DFT results

α-As2Te3 [C2/m, No. 12], Sb_Te center, at the 4i position with 3 As nearest neighbours, average bond length 2.82 Å, with elemental reservoirs by rev-vdW-DF2 with HSE06 band edges (remark: not checked against measurements) => ΔHf (EF = E_VBM + Eg/2) 0.46 eV, preferred defect charge q with the electron chemical potential at mid-gap -1 e
3C-SiC [F-43m], interstitial F, with the pure elements as reservoirs by r2SCAN with HSE06 band edges (remark: a lower state may be missing; not checked against measurements) => ΔHf (EF = E_VBM + Eg/2) 1.93 eV, preferred defect charge q with the electron chemical potential at mid-gap 1 e
2H-MoSe2, S_Se center, each chemical potential set to the energy per atom of the pure element by HSE06 (remark: not checked against measurements) => ΔHf (EF = E_VBM + Eg/2) -0.28 eV, preferred defect charge q with the electron chemical potential at mid-gap 0.00 e, formation energy (charge 0, Fermi level at VBM) -0.28 eV
h-BN, Co_B center, each chemical potential set to the energy per atom of the pure element by r2SCAN+rVV10 with HSE06 band edges (remark: not converged with the cell's size; not checked against measurements) => ΔHf (EF = E_VBM + Eg/2) 6.55 eV, preferred defect charge q with the electron chemical potential at mid-gap 0.00 e
YAl3N4 [Cm, No. 8], Cu_Y center, ordered compound, μi set to the pure elements by HSE06 (remark: a hybrid suits this metal reservoir poorly; not checked against measurements) => ΔHf (EF = E_VBM + Eg/2) 4.20 eV, preferred defect charge q with the electron chemical potential at mid-gap -1 e, formation energy (charge +2, Fermi level at VBM) 2.80 eV, formation energy (charge 0, Fermi level at VBM) 4.68 eV, formation energy (charge -1, Fermi level at VBM) 6.07 eV, formation energy (charge -2, Fermi level at VBM) 8.99 eV
zinc blende AlP, Ru_Al center, each chemical potential set to the energy per atom of the pure element by r2SCAN with HSE06 band edges (remark: not checked against measurements) => ΔHf (EF = E_VBM + Eg/2) 2.58 eV, preferred defect charge q with the electron chemical potential at mid-gap 1 e
rutile TiO2 [P42/mnm], interstitial Al, with the pure elements as reservoirs by HSE06 (remark: a lower state may be missing; not checked against measurements) => ΔHf (EF = E_VBM + Eg/2) -6.13 eV, preferred defect charge q with the electron chemical potential at mid-gap 3 e, formation energy (charge +3, Fermi level at VBM) -11.25 eV, formation energy (charge +2, Fermi level at VBM) -8.11 eV
GaSb, N_i center, each chemical potential set to the energy per atom of the pure element by rev-vdW-DF2 with HSE06 band edges (remark: an unsure finite-size correction; a lower state may be missing; not checked against measurements) => ΔHf (EF = E_VBM + Eg/2) 2.34 eV, preferred defect charge q with the electron chemical potential at mid-gap -1 e
MgO, Pb_Mg center, each chemical potential set to the energy per atom of the pure element by r2SCAN with HSE06 band edges (remark: not checked against measurements) => ΔHf (EF = E_VBM + Eg/2) 7.52 eV, preferred defect charge q with the electron chemical potential at mid-gap 0.00 e
GaN, Gd_Ga center, each chemical potential set to the energy per atom of the pure element by rev-vdW-DF2 with HSE06 band edges (remark: not converged with the cell's size; the guest's 4f shell is frozen; not checked against measurements) => ΔHf (EF = E_VBM + Eg/2) -0.37 eV, preferred defect charge q with the electron chemical potential at mid-gap 0.00 e
ZnInGaO4 [R3m], Ta on In's site, with the pure elements as reservoirs by HSE06 (remark: a hybrid suits this metal reservoir poorly; not checked against measurements) => ΔHf (EF = E_VBM + Eg/2) -5.21 eV, preferred defect charge q with the electron chemical potential at mid-gap 2 e, formation energy (charge +2, Fermi level at VBM) -8.25 eV
rhombohedral YOF [R-3m], C on O's site, with the pure elements as reservoirs by HSE06 (remark: not checked against measurements) => ΔHf (EF = E_VBM + Eg/2) 9.25 eV, preferred defect charge q with the electron chemical potential at mid-gap 2 e, formation energy (charge +4, Fermi level at VBM) -3.20 eV, formation energy (charge +2, Fermi level at VBM) 2.62 eV, formation energy (charge +1, Fermi level at VBM) 5.95 eV, formation energy (charge -1, Fermi level at VBM) 13.32 eV
polar orthorhombic HfO2 [Pca2_1, No. 29], Zr_Hf center, each chemical potential set to the energy per atom of the pure element by r2SCAN with HSE06 band edges (remark: not checked against measurements) => ΔHf (EF = E_VBM + Eg/2) 0.17 eV, preferred defect charge q with the electron chemical potential at mid-gap 0.00 e
As2Se3 [C2/m, No. 12], Zr_As center, at the 4i position with 6 Se nearest neighbours, average bond length 2.68 Å, with elemental reservoirs by HSE06 (remark: a hybrid suits this metal reservoir poorly; not checked against measurements) => ΔHf (EF = E_VBM + Eg/2) -4.10 eV, preferred defect charge q with the electron chemical potential at mid-gap 1 e, formation energy (charge +1, Fermi level at VBM) -4.61 eV, formation energy (charge -1, Fermi level at VBM) -2.97 eV
cubic diamond (C), P_i center, each chemical potential set to the energy per atom of the pure element by rev-vdW-DF2 with HSE06 band edges (remark: a lower state may be missing; not checked against measurements) => ΔHf (EF = E_VBM + Eg/2) 15.11 eV, preferred defect charge q with the electron chemical potential at mid-gap 0.00 e
wurtzite BeO [P63mc], interstitial Cl, with the pure elements as reservoirs by HSE06 (remark: a lower state may be missing; the guest may have taken a host atom's site; not checked against measurements) => ΔHf (EF = E_VBM + Eg/2) 9.70 eV, preferred defect charge q with the electron chemical potential at mid-gap 1 e, formation energy (charge +1, Fermi level at VBM) 4.92 eV, formation energy (charge -1, Fermi level at VBM) 14.52 eV